We ran DFT-PBEsol on Mg2Cu3S4Te [R3m] and found that its DOS within ~0.2 eV of E_F is 0.616 states/eV per atom.
We ran LDA (VWN) on NiIn2SnBi [P3m1] and found that its DOS within ~0.2 eV of E_F is 0.508 states/eV per atom.
When tetragonal YAu₃Ge [#99] is calculated with r²SCAN+SOC, the DOS within ~0.2 eV of E_F is 0.409 states/eV per atom.
When tetragonal FeCo₂Mg₄ [#139] (using the FeCo₂Al₄ cell parameters) is calculated with BEEF-vdW, the DOS within ~0.2 eV of E_F is 0.944 states/eV per atom, the DOS spin polarization near E_F is -74.54 % and the largest local magnetic moment (spin contribution) is 1.819 μB.